Task: estimate the rev-vdW-DF2 result for Sr2TeSeS2 (space group Pm).
Answer: heat of formation -1.35 eV/atom

Task: estimate the PET-OMat-S (machine-learned potential) result for IrNi3Au6Al2 (space group P3m1, trigonal).
Answer: heat of formation -0.05 eV/atom

Task: estimate the rSCAN result for NaHg (space group Cmcm) (remark: doubtful: it includes the strain energy of another functional's geometry).
Answer: heat of formation -0.27 eV/atom
Experimentally, NaHg (Cmcm) has a formation enthalpy of -42.6 kJ/mol, or -0.221 eV/atom (298 K).

Q: What does r²SCAN give for AuCuF6 (space group R-3, rhombohedral)?
A: The heat of formation is -1.34 eV/atom.

Q: What does rev-vdW-DF2 give for Ta2WGe2 (space group P4/mbm, tetragonal)?
A: The heat of formation is -0.01 eV/atom.

Task: estimate the LAK result for Y3AgO (space group P4/mbm, tetragonal) (remark: doubtful: it includes the strain energy of another functional's geometry).
Answer: heat of formation -1.29 eV/atom

Q: What does HSE06+D3(BJ) give for C23H11F5Se2S2 (space group P-1, triclinic)?
A: The heat of formation is -0.15 eV/atom.

Q: What does HSE give for UAsTe (space group I4/mmm, tetragonal) (remark: doubtful)?
A: The heat of formation is -1.21 eV/atom.

Task: estimate the LDA result for K7CuO4 (space group Imm2) (remark: doubtful: it includes the strain energy of another functional's geometry).
Answer: heat of formation -1.21 eV/atom

Q: What does r²SCAN give for Ti3Pt2NiSi3 (space group Imm2, orthorhombic)?
A: The heat of formation is -0.96 eV/atom.

Task: estimate the rev-vdW-DF2 result for CuInTe2 (space group Pm, monoclinic).
Answer: heat of formation -0.09 eV/atom
As measured, CuInTe2 (I-42d) has a formation enthalpy of -107.1 kJ/mol.

Q: What does r²SCAN give for GeSnSTe (space group I-4m2, tetragonal)?
A: The heat of formation is -0.10 eV/atom.

Q: What does HSE give for Ti2WCo3AlGe2 (space group Pm, monoclinic) (remark: doubtful: it includes the strain energy of another functional's geometry)?
A: The heat of formation is -0.22 eV/atom.

Task: estimate the HSE result for CaCoAuSi2 (space group I-4m2, tetragonal).
Answer: heat of formation -0.49 eV/atom

Q: What does HSE give for Cd8S5Se2Te (space group P3m1)?
A: The heat of formation is -0.70 eV/atom.

Task: estimate the GGA-PBEsol result for Zn2In2GaGe (space group P1, triclinic).
Answer: heat of formation 0.06 eV/atom

Q: What does MS-B86bl give for In8P3Sb5 (space group Cm) (Cm order with 54% unlike pairs) (remark: doubtful: it includes the strain energy of another functional's geometry)?
A: The heat of formation is -0.12 eV/atom.

Q: What does HSE give for AgNCO (space group Cm, monoclinic) (remark: doubtful: it includes the strain energy of another functional's geometry)?
A: The heat of formation is -0.21 eV/atom.

Q: What does MACE-MPA-0 (machine-learned potential) give for V4Mn3Ru (space group Pmmm)?
A: The heat of formation is -0.29 eV/atom.

Q: What does r2SCAN+D3(BJ)+SOC give for NaZnP (space group P-6m2, hexagonal)?
A: The heat of formation is -0.51 eV/atom.

Q: What does r2SCAN+D3(BJ) give for Y5ZrZn6 (space group Immm, orthorhombic) (remark: doubtful: it includes the strain energy of another functional's geometry)?
A: The heat of formation is -0.36 eV/atom.

Task: estimate the r²SCAN result for SrHfTeO6 (space group P312, trigonal).
Answer: heat of formation -2.65 eV/atom

Q: What does GGA-PBEsol give for CaMnTeSO8 (space group P3m1, trigonal)?
A: The heat of formation is -1.55 eV/atom.

Task: estimate the GGA-PBEsol result for Li2BaGeO4 (space group I-42m).
Answer: heat of formation -2.29 eV/atom

Task: estimate the PBEsol+D3 result for CuInGeS4 (space group I-4, tetragonal).
Answer: heat of formation -0.54 eV/atom

Task: estimate the r²SCAN result for Ti4CrN5 (space group I4/mmm, tetragonal).
Answer: heat of formation -1.74 eV/atom

Q: What does HSE give for Cd3HgSeS3 (space group Imm2, orthorhombic)?
A: The heat of formation is -0.61 eV/atom.

Q: What does SOGGA give for TiAlO3 (space group Pnma, orthorhombic) (remark: doubtful: it includes the strain energy of another functional's geometry)?
A: The heat of formation is -2.86 eV/atom.

Q: What does PBEsol+D3(BJ) give for AuGaSe2 (space group P-4m2)?
A: The heat of formation is -0.19 eV/atom.

Q: What does r²SCAN give for Ca2TaO3 (space group C2/m) (remark: doubtful: a missing or small moment may come from starting with too little spin, or none)?
A: The heat of formation is -2.45 eV/atom.

Q: What does PET-MAD-S 1.6 (machine-learned potential) give for Sc4PAsBi2 (space group Imma, orthorhombic) (C2/m atomic arrangement with 46% mixed pairs)?
A: The heat of formation is -1.24 eV/atom.

Task: estimate the SCAN+rVV10 result for V4C2InSn (space group P-6m2, hexagonal) (remark: doubtful: it includes the strain energy of another functional's geometry).
Answer: heat of formation -0.44 eV/atom